DFT results

We ran r²SCAN on RhTa on amorphous HfO2 (remark: a learned potential made the glass) and found that its work function of the separated electrode is 4.20 eV and its work of adhesion Wad for rigid separation is 2.83 J/m^2.

We ran r²SCAN on a BaIr gate electrode on a-Al2O3 (remark: a learned potential made the glass) and found that its work function of the separated electrode is 2.29 eV and its work of adhesion Wad for rigid separation is 2.06 J/m^2.

We ran r²SCAN on a NbSi gate electrode on a-Al2O3 (remark: a learned potential made the glass) and found that its work function of the separated electrode is 4.12 eV and its work of adhesion Wad for rigid separation is 1.26 J/m^2.

When a CaLa gate electrode on a-Al2O3 is calculated with r²SCAN (remark: a learned potential made the glass), the work function of the separated electrode is 2.73 eV.

When Pt3Rh on amorphous ZrO2 is calculated with r²SCAN (remark: a learned potential made the glass), the work function of the separated electrode is 5.20 eV and the work of adhesion Wad for rigid separation is 1.61 J/m^2.

When a TaTi gate electrode on a-HfO2 is calculated with r²SCAN (remark: a learned potential made the glass), the work function of the separated electrode is 3.69 eV and the work of adhesion Wad for rigid separation is 3.92 J/m^2.

We ran r²SCAN on Pb3Sr on amorphous HfO2 (remark: a learned potential made the glass) and found that its work function of the separated electrode is 2.74 eV and its work of adhesion Wad for rigid separation is 1.35 J/m^2.

We ran r²SCAN on a Zr3Tc gate electrode on a-HfO2 (remark: a learned potential made the glass) and found that its work function of the separated electrode is 3.45 eV and its work of adhesion Wad for rigid separation is 3.52 J/m^2.

We ran r²SCAN on TaZr on amorphous HfO2 (remark: a learned potential made the glass) and found that its work function of the separated electrode is 3.52 eV and its work of adhesion Wad for rigid separation is 3.41 J/m^2.

When a Ga3Al gate electrode on a-Al2O3 is calculated with r²SCAN (remark: a learned potential made the glass), the work function of the separated electrode is 4.20 eV and the work of adhesion Wad for rigid separation is 1.20 J/m^2.

We ran r²SCAN on a Pt3Y gate electrode on a-Al2O3 (remark: a learned potential made the glass) and found that its work function of the separated electrode is 3.56 eV and its work of adhesion Wad for rigid separation is 1.85 J/m^2.

We ran r²SCAN on a Rh3Cu gate electrode on a-ZrO2 (remark: a learned potential made the glass) and found that its work function of the separated electrode is 4.62 eV and its work of adhesion Wad for rigid separation is 1.59 J/m^2.

We ran r²SCAN on Be3Au on amorphous HfO2 (remark: a learned potential made the glass) and found that its work function of the separated electrode is 4.10 eV and its work of adhesion Wad for rigid separation is 3.01 J/m^2.

We ran r²SCAN on a BeHf gate electrode on a-ZrO2 (remark: a learned potential made the glass) and found that its work function of the separated electrode is 3.71 eV and its work of adhesion Wad for rigid separation is 4.33 J/m^2.

When a TiSi3 gate electrode on a-Al2O3 is calculated with r²SCAN (remark: a learned potential made the glass), the work function of the separated electrode is 4.48 eV and the work of adhesion Wad for rigid separation is 1.37 J/m^2.

When a Co3Ba gate electrode on a-Al2O3 is calculated with r²SCAN (remark: a learned potential made the glass), the work function of the separated electrode is 2.38 eV and the work of adhesion Wad for rigid separation is 1.72 J/m^2.

When a Mo3La gate electrode on a-HfO2 is calculated with r²SCAN (remark: a learned potential made the glass), the work function of the separated electrode is 2.85 eV and the work of adhesion Wad for rigid separation is 2.82 J/m^2.

When a SbTa gate electrode on a-ZrO2 is calculated with r²SCAN (remark: a learned potential made the glass), the work function of the separated electrode is 4.43 eV and the work of adhesion Wad for rigid separation is 0.454 J/m^2.

When a PtSi gate electrode on a-HfO2 is calculated with r²SCAN (remark: a learned potential made the glass), the work function of the separated electrode is 4.85 eV and the work of adhesion Wad for rigid separation is 2.17 J/m^2.

We ran r²SCAN on AgTc on amorphous ZrO2 (remark: a learned potential made the glass) and found that its work function of the separated electrode is 4.06 eV and its work of adhesion Wad for rigid separation is 0.624 J/m^2.

We ran r²SCAN on a BeNb gate electrode on a-HfO2 (remark: a learned potential made the glass) and found that its work function of the separated electrode is 3.90 eV and its work of adhesion Wad for rigid separation is 3.16 J/m^2.

We ran r²SCAN on a Mn gate electrode on a-HfO2 (remark: a learned potential made the glass) and found that its work function of the separated electrode is 4.33 eV and its work of adhesion Wad for rigid separation is 3.12 J/m^2.

We ran r²SCAN on a Ti3Pt gate electrode on a-HfO2 (remark: a learned potential made the glass) and found that its work function of the separated electrode is 3.60 eV and its work of adhesion Wad for rigid separation is 3.59 J/m^2.

When a Zr3Si gate electrode on a-HfO2 is calculated with r²SCAN (remark: a learned potential made the glass), the work function of the separated electrode is 3.35 eV and the work of adhesion Wad for rigid separation is 3.27 J/m^2.